Within r2SCAN meta-GGA, the Ga vacancy at the As core of the Frank partial of vacancy type in GaAs (F-43m) (Burgers vector 1/3⟨111⟩, line along ⟨110⟩, fault plane (111), lowest core structure found, one defect per 16.0 Å of line) (remark: this method missed its lab check in Si; includes the potential of a charged line, which depends on the cell; may include the metastable core's own relaxation) is found to have a binding energy to the dislocation (positive if they attract, Fermi level 0.09 eV above the valence band) of 2.82 eV and a binding energy to the dislocation (positive if they attract, Fermi level 0.85 eV above the valence band) of 1.89 eV.